Calculated properties

molecular O₂ at an interstitial site in a-Ga-Zn-O (Ga:Zn atomic ratio 1:2), mean over sites beside voids; HISS (remark: a learned potential made the glass; not checked against measurements, and a related check on crystals missed); effective electron–electron correlation energy U 0.05 eV
gaseous GeCl2(NMe2), name: dichloro(dimethylamido)germanium; binary-encounter-Bethe (BEB) theory on G0W0 levels//ωB97X-D3(BJ) (remark: not checked against measurements); k_iz (Maxwellian, T_e = 2 eV) 5.2e-16 m³/s; k_iz (Maxwellian, T_e = 3 eV) 4.1e-15 m³/s; k_iz (Maxwellian, T_e = 5 eV) 2.6e-14 m³/s; k_iz (Maxwellian, T_e = 10 eV) 1.3e-13 m³/s
bare (010) face of beta-Ga₂O₃, C atom (in CH3AlCl; bonded to 3 H and Al) of reacted AlMe2Cl (split into CH3AlCl (on Ga and O) and CH3 (on Ga)), coverage 0.73 per nm²; r2SCAN+rVV10 (remark: the surface is metastable, as it has a lower form; other products may be lower); shortest C–H bond length 1.09 Å; C-H bond length (max) 1.10 Å; interatomic distance between bonded C and Al atoms 1.93 Å; height along the surface normal, measured from the adsorbate-free slab's topmost heavy atom 2.7 Å
m-hafnia, cobalt substitutional on hafnium, in the growth that favours it most, with chemical potentials relative to the elements of -1.77 eV for Co and -9.21 eV for Hf; r2SCAN with HSE06 band edges (remark: an unsure finite-size correction; not checked against measurements); defect formation energy at the valence band maximum (q = -5) 23.89 eV